Calculations on rhombohedral YInNa$_2$I$_6$ (R3) with PET-OMAD-S (machine-learned potential) yield a ΔH$_f$ of -1.3 eV/atom.

Calculations on trigonal NbTaN (P$\bar{3}$m1) with rVV10 yield a volume of 14 Å3/atom.

Calculations on rhombohedral GaZnIrSr (R3m) with HSE06 (remark: doubtful: it includes the strain energy of another functional's geometry) yield a ΔH$_f$ of -0.4 eV/atom.

Calculations on rhombohedral Tl$_3$PS$_3$ (R3m) with MS0 yield a hole eff. mass (directional harmonic avg.) of 0.700 mₑ.

With MACE-MPA-0 (machine-learned potential), we obtain for tetragonal Zn$_4$Cu$_6$VTa (I4/mmm) a volume of 13 Å3/atom.

With PBEsol, we obtain for CdAlPS (R3m) a lowest optical phonon frequency at Γ (imaginary shown as negative) of 67.97 cm⁻¹, an ε$_∞$ (isotropic average) of 7.226 and a n$_∞$ (orientational average) of 2.688.

Calculations on trigonal NbHfZrN$_3$ (P3m1) (-2.25% biaxial strain in the (0001) plane, other dimensions held) with HSE06 (remark: without LO-TO splitting) yield an ω$_{max}$(Γ) of 593 cm⁻¹.

With HSE06, we obtain for orthorhombic Zn$_2$MgSrF$_8$ (Cmmm) (+1.6% biaxial strain in the (001) plane) a calculated energy gap of 7.2 eV.

Calculations on orthorhombic SnGaBa$_2$ (Amm2) with r2SCAN (remark: doubtful) yield an electron-phonon mass enhancement parameter λ of 0.847 and an electron mean free path at 300 K of 1.717 nm.

With PET-OMAD-S (machine-learned potential), we obtain for cubic Ru$_2$NbTi (Fm$\bar{3}$m) (remark: without LO-TO splitting) an ω$_{max}$(Γ) of 238 cm⁻¹.

With EAM (force field), we obtain for MoSi2-type PdTi$_2$ (I4/mmm) (-2.25% uniaxial strain along [100]) an E(ε) − E(0) of 0.447 meV per atom and a longitudinal stress in uniaxial tension (+) or compression (−) of -0.378 GPa.

With PET-OMat-S (machine-learned potential), we obtain for trigonal Cd$_3$Ir$_2$ (P$\bar{3}$m1) (remark: without LO-TO splitting) an ω$_{max}$(Γ) of 210 cm⁻¹.

Calculations on MgY2O4 (Cmce) with optB88-vdW (remark: doubtful: it includes the strain energy of another functional's geometry) yield a ΔH$_f$ of -3.6 eV/atom.

With r2SCAN, we obtain for monoclinic SnZrO$_4$ (C2/c) a volume of 12 Å3/atom.

With MACE-MPA-0 (machine-learned potential), we obtain for rhombohedral CuMgBa$_2$ (R3m) a volume of 42 Å3/atom.

With PBEsol, we obtain for tetragonal ordered CdS$_{0.5}$Se$_{0.5}$ (I4$_1$/amd) (+1.5% biaxial strain in the (001) plane, other dimensions held) a lowest optical phonon frequency at Γ (imaginary shown as negative) of 42.47 cm⁻¹.

Calculations on wurtzite mercury selenide with SCAN0 yield a calculated energy gap of 0.5 eV. When HgSe (F-43m) is measured, the band gap is 0.0 eV (zero-gap material).

With r²SCAN+rVV10, we obtain for rhombohedral ordered AlP$_{0.5}$Sb$_{0.5}$ (R3m) (-4.5% biaxial strain in the (10-10) plane) an E(ε) − E(0) of 47.32 meV per atom and an average of the two in-plane principal stresses (tension taken as positive) of -7.068 GPa.

With PBEsol, we obtain for ZrNb2C2 (R-3m) an electron-phonon resistivity at 300 K of 22 micro-ohm cm.

With HSE06, we obtain for trigonal Ir$_2$SrO$_6$ (P$\bar{3}$1m) a magnetization M of 0.4 μB/atom.

Calculations on monoclinic CoZr$_2$Si$_2$ (C2/m) (-0.8% uniaxial strain along [010]) with r2SCAN yield a lowest optical phonon frequency at Γ (imaginary shown as negative) of 129.8 cm⁻¹.

Calculations on cubic AlRh$_2$Ta (Fm$\bar{3}$m) with r2SCAN yield a density of electronic states g(E) within roughly 0.2 eV on either side of the Fermi level of 1.002 states/eV per atom and an average Fermi velocity of 2.617 10⁵ m/s.

With HSE06, we obtain for Mo2GeSi3 (Cm) (remark: doubtful: it includes the strain energy of another functional's geometry) a ΔH$_f$ of -0.4 eV/atom.

Calculations on monoclinic ordered Cs$_{0.5}$Rb$_{1.5}$TlAgTe$_2$ (Pm) (on the lattice of CsRb3Tl2In2Te4) with HSE06 (remark: without LO-TO splitting) yield an ω$_{max}$(Γ) of 139 cm⁻¹.